{"compound": "Ti3Si5C8", "space_group": "R3m, #160", "system": "silicon-site germanium (site 1 of 5), 20% Ge doping", "method": "vdW-DF-cx", "calculated largest energy gap near the Fermi level [eV]": 0.908, "calculated energy gap between occupied and unoccupied states [eV]": 0.908}
{"compound": "In2B2PAs3", "space_group": "Cm, #8", "method": "B3LYP", "calculated largest energy gap near the Fermi level [eV]": 0.992, "calculated energy gap between occupied and unoccupied states [eV]": 0.992}